Within DD-RSH-CAM, a sodium substitutional on boron (NaB) in zinc-blende BP [F-43m, #216] is found to have a distance from the Na atom to its nearest neighbour, P (charge -2) of 2.26 Å and a displacement of the Na atom from the lattice site (charge -2) of 0.68 Å.
Within transition-state theory on rev-vdW-DF2//r²SCAN+rVV10, the reaction CF3COOH → C2OF3* + O* + H* (in which further bonds part too) on Mo(110) (clean surface) (cell footprint 1.12 nm², gas pressure set to 10 Pa) (remark: this method missed its lab check on sticking probabilities) is found to have a Arrhenius activation energy of the reaction from the adsorbed state (250 °C) of 0.45 eV, a log10 of the rate constant of the reaction from the adsorbed state in s⁻¹ (250 °C) of 8.8 and a log10 of the reaction probability per collision (250 °C) of 0.0.
Within r²SCAN on HSE06 geometries, the complex formed by a silicon substitutional on indium and an oxygen self-interstitial (Si_In–O_i) in bixbyite In2O3 [Ia-3, #206] (charge +2, spin 1/2, on the In site with 6 O at a mean 2.19 Å, about C1 symmetry, nucleus: In with 6 O at 2.07 to 2.49 Å, 3.09 Å from the atom with the most spin) (remark: the sign means little, as η is near 1) is found to have a quadrupole coupling eQVzz/h of ¹¹⁵In of -86.4 MHz.
Within r²SCAN+rVV10, HfO2:Ti (Pca2₁, Ti on 12.5% of cation sites) ((001) film, 0% biaxial strain, one Hf28Ti4O64 SQS) is found to have a mean Bader charge of Ti of 2.36 e, a mean Bader charge of Hf of 2.73 e and a mean Bader charge of O of -1.34 e.
the reaction SiBrCl2* → SiBrCl* + Cl* on Si-terminated TaSi2(10-12) was studied in rev-vdW-DF2 (remark: this method missed its lab check), where its activation barrier from the adsorbed reactant equals 0.13 eV.
BOC(CF3)(CHC(CF3)(O)) on Rh(111) was studied in rev-vdW-DF2, where its net Bader charge on the adsorbate equals -0.50 e, its work function change on adsorption (one adsorbate per 1.57 nm²) equals 0.26 eV and its highest harmonic wavenumber of the adsorbate equals 3064 cm-1.
Within DFT (r2SCAN), Au on Si's site next to interstitial H in diamond cubic Si [Fd-3m] (net spin 1 μB at charge -1 and 0 μB at charge -2) (remark: one charge would lose its carrier to a band; such values missed their lab check) is found to have an emission width at 0 K (hole capture at charge -2) of 0.05 eV.
Within PBE0-D3(BJ)//ωB97X-D3(BJ), the gas-phase dissociative ionization e⁻ + SiF2(OiPr) → SiF(OiPr) + F⁺ + 2 e⁻ (remark: not checked against measurements) is found to have a thermochemical threshold energy at 0 K of 21.94 eV.
the gas-phase reaction Pt(dmamp)2 → Pt(dmamp) + dmamp (dmamp: 1-dimethylamino-2-methyl-2-propoxo) was studied in a collision-limit estimate on PBE0-D3(BJ) (remark: not checked against measurements), where its log10 of an upper bound on the high-pressure rate constant in s⁻¹ (200 °C) equals -31.3, its log10 of an upper bound on the high-pressure rate constant in s⁻¹ (300 °C) equals -21.7 and its log10 of an upper bound on the high-pressure rate constant in s⁻¹ (400 °C) equals -15.0.
m-phase HfO2 (P21/c) with a cerium content of 6.25% of all cations (Hf30Ce2O64 SQS supercell, one configuration, matched to the polar phase's (111) plane at +2% biaxial strain, own lowest-energy orientation) was studied in r²SCAN+rVV10 (remark: not checked against measurements), where its mean static permittivity (at fixed strain) equals 19.5, its static permittivity normal to the film (at fixed strain, with its long axis at about 55° to the film's normal, its twofold axis at about 55° to the film's normal and the normal within its obtuse angle) equals 20.4, its mean optical permittivity equals 4.86, its lowest principal static permittivity (at fixed strain) equals 16.7, its middle principal static permittivity (at fixed strain) equals 20.4 and its highest principal static permittivity (at fixed strain) equals 21.4.
Within DFT (r2SCAN), P-doped 4H-SiC (P6₃mc, 1.0×10²¹ cm⁻³, 2.08% of C sites substituted) (r2SCAN cell dimensions of the dopant-free crystal, periodic neutral dopants, h site 4-fold coordinated by Si, local point group 3m, spin-orbit effects excluded) (remark: not checked against measurements; another form is close in energy, and other methods may prefer it) is found to have a Fermi level above the conduction band edge of 0.312 eV.
An inhibitor layer of acetic acid (bound by AcOH + OH* → C2H3O2* + H2O) on wz-CoO(0001) with 5.7 bridging OH nm⁻², as a model of the native oxide on cobalt (1.40 nm² supercell, coverage of 0.7 molecules/nm²) was studied in r²SCAN+rVV10, where its fraction of the surface covered by the molecules' van der Waals spheres equals 0.12, its diameter of the widest opening equals 10.3 Å and its mean height of the molecules' top atoms above the surface equals 3.0 Å.
Within DFT (r2SCAN), interstitial titanium (Ti_i) in β-Si3N4 [P63/m, #176] (in the lowest-energy configuration along its migration path) (remark: the supercell may bias an open shell's anisotropy; not checked against measurements) is found to have a lowest principal value of the elastic dipole (positive if it expands the crystal) (charge +2, Fermi level at the valence band top) of 1.9 eV, a middle principal value of the elastic dipole (positive if it expands the crystal) (charge +2, Fermi level at the valence band top) of 5.8 eV and a highest principal value of the elastic dipole (positive if it expands the crystal) (charge +2, Fermi level at the valence band top) of 5.8 eV.
Within transition-state theory on r²SCAN+rVV10, tricarbonyl(trimethylenemethane)ruthenium adsorbed on a full inhibitor layer of trichloro(propyl)silane (bound by Si(nPr)Cl3 → SiC3H7Cl* + 2 Cl*; 1.3 per nm²), less one molecule per cell, on Ru(0001) (clean surface) (A = 1.57 nm² per cell) (remark: not checked against measurements; with estimated vibrations) is found to have a Arrhenius activation energy of molecular desorption (250 °C) of 3.83 eV, a log10 of the prefactor of molecular desorption in s⁻¹ (250 °C) of 18.2, a log10 of the rate constant of molecular desorption in s⁻¹ (150 °C) of -27.4, a log10 of the rate constant of molecular desorption in s⁻¹ (250 °C) of -18.7 and a log10 of the rate constant of molecular desorption in s⁻¹ (350 °C) of -12.8.
The initial uptake of bis(tert-butylimido)bis(dimethylamido)molybdenum with no inhibitor on Mo(110) (bare) versus the hydroxylated monoclinic ZrO2(-111) surface (4.5 bridging OH groups per nm²) (partial pressure of the precursor: 10 Pa) was studied in transition-state theory on rev-vdW-DF2//r²SCAN+rVV10 (no better than guessing on published processes) (remark: this method missed its lab check on sticking probabilities; first steps on ideal surfaces, not a film's selectivity; this approach missed its lab check on selectivity; uptake on Mo(110) may be too high), where its log10 of the uptake rate on Mo(110) over that on ZrO2 (150 °C) equals 0.2.
dissociative electron ionisation of an isolated FeBr(CO)2 molecule giving neutral Fe(CO)2, Br⁺ and 2 outgoing electrons was studied in PBE0-D3(BJ)//ωB97X-D3(BJ) (remark: not checked against measurements; the double hybrid and the other functionals disagree; a ground state's spin is unsure), where its thermochemical threshold energy at 0 K equals 15.45 eV.